DFT results

| crystal | space group | system | theory | remark | result |
|---|---|---|---|---|---|
| H–W pair (neutral atoms, isolated) | - | lowest electronic state found, relative to the separated-atom limit | scalar-relativistic MP2 | not checked against measurements; lacks spin-orbit coupling, which matters here; less sure, as one determinant describes the pair poorly | pair interaction energy at an interatomic distance of 0.45 Å 175.6 eV |
| aqueous [MoOF(OH)2(H2O)2] complex | - | distorted octahedral, S = 1/2 | ωB97M-V/SMD//B3LYP-D4 with no outer waters | - | Mo–F Wiberg bond index 0.52; Mo–O(oxo) WBI 1.86; WBI_min(Mo–OH) 0.73; greatest Wiberg bond index from Mo to a hydroxido ligand 0.77; lowest Mo–OH2 Wiberg bond index 0.16; largest Mo–water Wiberg bond order 0.27 |
| reaction of adsorbed cyclo[C(O)CHCHCHCHCHCHCH] with adsorbed O to adsorbed cyclo[C(O)CCHCHCHCHCHCH] and OH on Cu(111) | - | - | rev-vdW-DF2 | not checked against measurements | reaction energy at infinite separation of the adsorbed species 0.24 eV |
| Si substituting for Cu at the coincidence interface of Al-terminated θ-CuAl2(001) with two sheets of graphene | - | 1.08 nm² per solute atom, 3:20 coincidence of surface unit cells, 15° in-plane rotation, strain in graphene of 3.5% and -0.4% | r2SCAN+rVV10 | not checked against measurements; an idealized interface, with no sites tried inside the graphene | energy to move a solute from a substitutional site in bulk CuAl2 to the CuAl2 fracture surface (negative if bound) -0.05 eV |
| bond scission of adsorbed CH3C(CH)CH3 that gives CH3C(C)CH3* and H* on molybdenum (110) | - | - | harmonic transition-state theory on optB88-vdW//rev-vdW-DF2 | the same calculation in rev-vdW-DF2 missed its lab check on barriers | log10 k_fwd (s⁻¹) at 200 °C 10.2; log10 k_fwd (s⁻¹) at 300 °C 10.9; log10 k_fwd (s⁻¹) at 400 °C 11.4; base-10 logarithm of the per-site reverse rate constant in s⁻¹ at 300 °C and unit coverages 5.5 |
| Al(Me-amd)(C2H5)* → Al(C2H5)* + Me-amd* on Al/Rh-terminated RhAl(110) | - | Me-amd: N,N'-dimethylacetamidinate | harmonic transition-state theory on rev-vdW-DF2 | this method missed its lab check on barriers | log10 k_fwd (s⁻¹) at 200 °C 8.5; log10 k_fwd (s⁻¹) at 300 °C 9.1; log10 k_fwd (s⁻¹) at 400 °C 9.6; base-10 logarithm of the per-site reverse rate constant in s⁻¹ at 300 °C and unit coverages 10.6 |
| a free-standing (110) film of 4 cation layers cut from rutile (P42/mnm) TiO2 | - | 2×1 cell, with 2 × (O added as a peroxide) on each face per 38 Å² cell | r2SCAN+rVV10 | not checked against measurements | interlayer relaxation between cation layers 1 and 2 relative to the bulk (numbered from the surface, averaged over both faces) -0.2 %; interlayer relaxation between cation layers 2 and 3 relative to the bulk (numbered from the surface, averaged over both faces) 1.4 % |
| gaseous AlH(AsH3) | - | name: (arsine)hydridoaluminium | B2GP-PLYP-D3(BJ)//ωB97X-D3(BJ) | not checked against measurements; the neutral has a lower form | IE_v 7.34 eV; IP_ad 6.90 eV; EA_vert 0.16 eV; adiabatic electron affinity including structural rearrangement of the anion 2.14 eV |
| K adatom on a free-standing 1T-HfS2 monolayer with a nearest-neighbour S divacancy across the layer, one vacancy in the top and one in the bottom face | - | at its landing site | r2SCAN+rVV10 | - | electrons lost by K according to Bader charge analysis 0.88 e; Hirshfeld moment on K 0.04 μ_B; total spin moment M_tot 1 μ_B; minimum K–S separation 3.24 angstrom; minimum K–Hf separation 3.76 angstrom |
| CO adsorption on diamond(100)-(2 × 1) with both dimer atoms each bearing one H | - | non-dissociative adsorption, θ = 0.99 nm⁻² | RPBE-D3//r2SCAN+rVV10 | not checked against measurements | electronic adsorption energy ΔE_ads, exothermic negative -0.12 eV |
| transition structure for CoH(CH3)(CO)2(NO) formation from Co(CO)2(NO) and CH4 by gas-phase oxidative addition | - | on the singlet surface | ωB97X-D3(BJ) | spin-contaminated | modulus of the imaginary frequency ω‡ 99 cm^-1; sum of Hirshfeld atomic charges Σq over the fragment from reactant 1 0.12 e; magnitude of the net spin population on the first reactant's atoms 0.01 |
| alpha-quartz SiO2 | P3_221, #154 | Te substituting for O, total spin moment of 2 μB in the +2 charge state and 1 μB in the +1 charge state, with a metastable structure in the +2 charge state | DD-r2SCAN | such values missed their lab check | vertical transition energy for radiative electron capture, initial charge state +2 5.52 eV; vertical photoionisation energy for electron release from charge state +1 9.70 eV; vertical photoluminescence energy for hole capture at charge +1 0.88 eV; vertical valence-band-to-defect transition energy, initial charge +2 5.06 eV |
| gas-phase dissociative ionization e⁻ + Hf(NEtMe) → Hf + NEtMe⁺ (rearranged) + 2 e⁻ | - | - | CCSD(T)//ωB97X-D3(BJ) | not checked against measurements; an atom's spin-orbit lowering may be too small | thermodynamic energy threshold E_thr at 0 K 9.21 eV |
| amorphous Ga-Zn-O with Ga:Zn = 1:1 | - | O atom (bonded to 2 Ga and 1 Zn; 2.97 Å from the defect) at an O vacancy holding one H (charge -1; as H on metal; the missing O was bonded to 2 Ga and 2 Zn; nearest metals Zn at 1.9 Å, Ga at 2.1 Å, Ga at 2.1 Å, Zn at 2.2 Å and Zn at 3.2 Å) | DFT (r2SCAN) | such values missed their lab check; a learned potential made the glass; metals trap two of the electrons, and in HSE06 such forms are almost never as stable as charge +1 | ¹⁷O quadrupolar coupling constant C_Q 5.22 MHz; electric field gradient asymmetry parameter 0.35 |
| aqueous-phase scission of the indium–nitrogen bond in In(OH)2(H2O)-NHIn(OH)2(H2O) (a molecular model for InN) by the OH⁻ ion | - | extra explicit H2O: 3, etchant: 1 mol/L, reaction type: hydrolysis | ωB97M-V/SMD//B3LYP-D4 | this method missed its lab check; the metal has fewer neighbors than in many solids, so may react far more easily than its film; the metal may hold too few waters; ωB97M-V's barriers on metals are below measured ones; forms with a further bridge, which can be much lower, were left out | gas-phase electronic contribution to ΔG‡ at 25 °C 41.8 kJ/mol; implicit solvation term in ΔG‡ (25 °C) 20.7 kJ/mol; zero-point energy contribution to the Gibbs free energy of activation at 25 °C -5.7 kJ/mol; thermal enthalpy term in the activation free energy at 25 °C -0.8 kJ/mol; −TΔS‡ at 25 °C 0.6 kJ/mol |
| amorphous In-Ga-Zn oxide (In:Ga:Zn = 10:1:1) | - | In atom (with a share of the trapped electrons; neighbours O at 2.09, 2.15, 2.34 and 2.37 Å; nearest metal Zn at 3.14 Å; 1.75 Å from the defect) at an O vacancy (charge 0; the missing O was bonded to 2 In and 1 Zn; nearest metals In at 1.7 Å, In at 1.9 Å, Zn at 2.1 Å, In at 3.4 Å and In at 3.5 Å) | LAK on r2SCAN geometries | such values missed their lab check, which had only other elements; a learned potential made the glass; it may ionize in a larger cell | ¹¹⁵In nuclear quadrupole coupling constant (C_Q) 219 MHz; electric field gradient asymmetry parameter 0.60 |
| clean Si(111)-2×2 with adatoms | - | band of the Si-Si stretch of SiH2 bonded to two Si (mixed with the Si-Si stretch of SiH3 bonded to Si; motion of the slab's own bonds; one mode per cell) at the reacting site after the step Si2H6(g) → Si2H5* + H* (at an adatom and the nearest rest atom (bare Si and bare Si)), 1.5 nm² cell | r2SCAN+rVV10 | the product may have lower forms | ω_harm 468 cm^-1 |
| gaseous MoO2Cl(NEt2)⁺ | - | doublet, cation of: chloro(diethylamido)dioxomolybdenum | ωB97X-D3(BJ) | the ion is at best metastable | N-Mo-O bond angle (min.) 103 deg; θ_max(N–Mo–O) 107 deg; θ(O–Mo–O) 107 deg |
| SiO2/Si(001) stack (structure 3) | - | Si atom (bonded to 3 O at 1.61 to 1.64 Å and 1 Si at 2.40 Å; 1.2 Å from the defect's centre; 3.3 Å into the amorphous SiO2 from the interface) at an O vacancy (charge 0; 2.7 Å into the amorphous SiO2 from the interface) in a stack | PBEsol ΔSCF on HSE06 geometries | atoms' shifts narrowly missed their lab check; one small model of the interface; the frozen core made Si's shifts 12% too large in test molecules | E_B(Si 2p, with defect) − E_B(Si 2p, same atom without defect) -0.69 eV; initial-state contribution to the Si 2p core-level shift relative to the same atom without the defect -0.13 eV; final-state term of ΔE_B(Si 2p) relative to the same atom in the defect-free model -0.56 eV |
| fluorine-on-oxygen substitutional defect in amorphous indium-gallium-zinc oxide (In:Ga:Zn molar ratio of 5:1:3) | - | relative to half a molecule each of F2 and O2, electron chemical potential at the CBM, O site with original nearest neighbours Zn at 1.91, 1.98 Å and In at 2.16, 2.23 Å | DFT (r2SCAN) | a learned potential made the glass; not checked against measurements; one site in one model; in a larger cell the conduction band may take its electrons | charged-state formation energy (q = -1) 2.58 eV |
| amorphous indium gallium zinc oxide with an atomic ratio of In:Ga:Zn = 1:3:6 | - | Zn atom (bonded to 4 O; 3.77 Å from the defect) at an O vacancy holding two H (charge 0; as two H on metals; the missing O was bonded to 1 Ga and 3 Zn; nearest metals Ga at 1.9 Å, Zn at 2.0 Å, Zn at 2.0 Å, Zn at 2.3 Å and Ga at 3.4 Å) | LAK on r2SCAN geometries | such values missed their lab check; a learned potential made the glass | electric quadrupole interaction constant C_Q(⁶⁷Zn) 10.2 MHz |
| the gas-phase dissociative ionization e⁻ + BCl2(OEt) → BCl2 + OEt⁺ (rearranged) + 2 e⁻ | - | - | r2SCAN-D4//ωB97X-D3(BJ) | not checked against measurements | thermodynamic energy threshold E_thr at 0 K 11.87 eV |
| ScCd7 | Cmcm, #63 | at the r2SCAN equilibrium geometry, lattice constants ordered a < c < b | r2SCAN with spin–orbit coupling + Boltzmann transport with a constant mean free path | not checked against measurements | transverse orbital magnetoresistance Δρ/ρ at Bλ = 100 T nm (averaged over three axes) 4.4 %; transverse orbital magnetoresistance Δρ/ρ at Bλ = 1000 T nm (averaged over three axes) 91 %; orbital LMR at B × MFP = 100 T nm (mean of three axes) 2.1 %; orbital LMR at B × MFP = 1000 T nm (mean of three axes) 32 % |
| amorphous HfO2 surface bearing 6.7 OH groups per nm² | - | reaction OH* + SiMe3(NHSiMe3) → hmds* + H2O (SiMe3(NHSiMe3) = hexamethyldisilazane), slab cell with a surface area of 1.19 nm² | HSE06-D3(BJ)//r2SCAN+rVV10 | r2SCAN+rVV10 missed its lab check on barriers; one patch of a glass that a learned potential made | activation barrier from the adsorbed state 1.24 eV; TS energy relative to separated reactants -0.08 eV |
| gas-phase reaction SiMe3(NH2) → SiMe2(NH2) + Me | - | - | a collision-limit estimate on ωB97M(2)//PBE0-D3(BJ) | not checked against measurements | log₁₀ of the upper-bound high-pressure-limit rate coefficient in s⁻¹ at 200 °C -24.4; log₁₀ of the upper-bound high-pressure-limit rate coefficient in s⁻¹ at 300 °C -17.0; log₁₀ of the upper-bound high-pressure-limit rate coefficient in s⁻¹ at 400 °C -11.7 |
| reaction Ni(CH2CHCH2)2(g) → Ni(s) + CH3CHCH2(g) + CH2CCH2(g) | - | - | ωB97M(2) with measured sublimation enthalpies | the same calculation in ωB97M-V missed its lab check | heat of reaction at 298 K (ΔH) 1.32 eV |
| amorphous InGaZnO4 cooled from the melt at 3 K/ps | - | Ga atom (bonded to 5 O; 3.85 Å from the defect) at an O vacancy (charge 0; the missing O was bonded to 3 In; nearest metals In at 1.7 Å, In at 2.1 Å, In at 2.4 Å, Ga at 2.9 Å and Ga at 3.5 Å) | DFT (r2SCAN) | not checked against measurements; a learned potential made the glass; with the core hole its sign may differ | initial-state chemical shift of the Ga 1s binding energy from its mean in the defect-free film 0.17 eV; ΔE_B(Ga 1s, initial state) with respect to the same site in the defect-free cell 0.11 eV |
| one H substituting for O in amorphous In-Ga-Zn oxide (In:Ga:Zn = 4:2:3) | - | total charge +1, r(H–Ga) = 1.73 Å, r(H–In) = 1.97 Å, r(H···O) = 2.65 Å to the nearest O | DFT (r2SCAN) | a learned potential made the glass; this method's wavenumbers just missed their lab check | highest-frequency H vibrational mode (harmonic) 1491 cm^-1; net charge on H by Bader partitioning -0.50 e |
| gas-phase reaction Al(N(CH3)2)2(hfac) → Al(CH3NCH2)(hfac) + HN(CH3)2 | - | hfac: hexafluoroacetylacetonate | CCSD(T)//PBE0-D3(BJ) | not checked against measurements | ΔH_r(T = 298 K) 298.5 kJ/mol |
| Lu2Ni3Si5 | Ibam, #72 | r2SCAN-relaxed structure, c < a < b | r2SCAN with spin–orbit coupling + Boltzmann transport with a constant mean free path | not checked against measurements | transverse orbital magnetoresistance Δρ/ρ at Bλ = 100 T nm (averaged over three axes) 4.4 %; transverse orbital magnetoresistance Δρ/ρ at Bλ = 1000 T nm (averaged over three axes) 99 %; orbital LMR at B × MFP = 100 T nm (mean of three axes) 2.0 %; orbital LMR at B × MFP = 1000 T nm (mean of three axes) 34 % |
| fourth transition state in the aqueous cleavage of the Si-N bond of SiF3-NHSiH3 (a cluster model of silicon nitride) by H2PO4⁻ | - | 3 further explicit waters, etchant at 1 mol/L, associative path; at this point: Si-N breaks | B3LYP-D4/C-PCM | - | d(Si–N) for the bond to the leaving group 3.066 angstrom; modulus of the imaginary frequency ω_i 85 cm^-1 |
| Sr-doped antipolar orthorhombic Pbca HfO2 with 3.12% Sr on the cation sites and 1.56% charge-compensating O vacancies on the O sites | - | epitaxially strained to the (111) plane of the polar phase at +3% biaxial strain, in its own lowest-energy orientation, single Hf31SrO63 SQS | DFT (LDA) | not checked against measurements | shortest pseudocubic lattice parameter 5.043 angstrom; length of the middle pseudocubic axis 5.079 angstrom; longest pseudocubic lattice constant 5.254 angstrom |